Computed values

| crystal | symmetry | system | functional | remark | result |
|---|---|---|---|---|---|
| α-quartz GeO2 | P3121 | fluorine dopant on an oxygen site next to a fluorine dopant on an oxygen site, minimum-energy configuration at every charge state | HSE06 | the pair may not be bound; not checked against measurements | change in defect formation energy at -1.5% volumetric strain under hydrostatic deformation, charge state -2, Fermi level at the VBM 9 meV; change in defect formation energy at +1.5% volumetric strain under hydrostatic deformation, charge state -2, Fermi level at the VBM -10 meV; E_form(ε_biax = -2%) − E_form(ε_biax = 0), (001) plane, q = -2, EF = EV 88 meV; E_form(ε_biax = +2%) − E_form(ε_biax = 0), (001) plane, q = -2, EF = EV -118 meV; E_form(ε = -1%) − E_form(ε = 0), uniaxial σ ∥ [100], q = -2, EF = EV, lowest-energy orientation 19 meV; E_form(ε = +1%) − E_form(ε = 0), uniaxial σ ∥ [100], q = -2, EF = EV, lowest-energy orientation -32 meV |
| 4H-SiC | P63mc | magnesium dopant on a silicon site next to a phosphorus dopant on a carbon site, 4H polytype, charge +2, spin 3/2, on the quasi-cubic site of C and the quasi-cubic site of Si, about C3v symmetry, nucleus: Si with 4 C at 1.85 to 1.93 Å, 1.89 Å from the atom with the most spin, mean of 3 alike | r2SCAN on HSE06 geometries | - | Voronoi atomic spin population ρ 0.010 electrons |
| (0001) surface of β-Si3N4 covered with NH2 (6.0 nm⁻²) and NH (6.0 nm⁻²) | - | reaction N-H* + SiMe4 → N-SiMe3* + CH4 (first ligand exchange), cell area 1.50 nm² | transition-state theory on HSE06-D3(BJ)//r2SCAN+rVV10 with a CCSD(T) cluster correction | r2SCAN+rVV10 missed its lab check on barriers | log_10 k(100 °C) for barrier crossing by the adsorbed reactant (k in s⁻¹) -19.3; log_10 k(200 °C) for barrier crossing by the adsorbed reactant (k in s⁻¹) -12.6; log_10 k(300 °C) for barrier crossing by the adsorbed reactant (k in s⁻¹) -8.3; log_10 k(400 °C) for barrier crossing by the adsorbed reactant (k in s⁻¹) -5.3 |
| oxygen interstitial near the heterointerface of an amorphous La2O3 film on amorphous SiO2 | - | 2.7 Å into the amorphous La2O3 layer from interface #1, charge-0 geometry bonded to 2 La + 1 O, charge--2 geometry bonded to 3 La + 1 Si | HSE06 | one site in one model; the defect moves or rebonds away from this site | total spin moment in charge state -2 0.00 μB; nearest-neighbor distance of the O atom, to Si, charge state -2 1.611 Å; IAO-based partial atomic charge on O at total charge -2 -0.90 e |